Simulation summary

tetragonal Sn2PtFeNb2 [No. 122]; PET-OMat-S (machine-learned potential); lowest q = 0 optical phonon frequency ν_opt (minus sign if imaginary) 88.75 cm-1
rhombohedral Al2Ga2BP5 [No. 160]; PET-OMat-S (machine-learned potential); elastic stiffness c44 46.69 GPa; ν_VRH 0.252; Vickers hardness HV from an empirical formula 7.814 GPa; longitudinal wave velocity of the polycrystalline aggregate 7.054 km/s; S-wave velocity of the polycrystalline material 4.062 km/s; Debye temperature derived from elastic moduli 503.2 K
tetragonal InAgMg2Se4 [No. 121], +1.5% isotropic strain within the (100) plane; r²SCAN; lowest q = 0 optical phonon frequency ν_opt (minus sign if imaginary) 46.78 cm-1; mean electronic dielectric constant ε∞ 5.602; direction-averaged n(0) 2.367
tetragonal CuCdCa [No. 129]; GGA-PBEsol; mean density of states in a window of roughly ±0.2 eV centred on EF 0.515 states/eV per atom; Voigt–Reuss–Hill shear modulus 18.42 GPa; aggregate Young's modulus Y (VRH) 49.11 GPa; elastic stiffness c11 60.79 GPa; elastic stiffness c12 42.25 GPa; elastic stiffness c13 40.72 GPa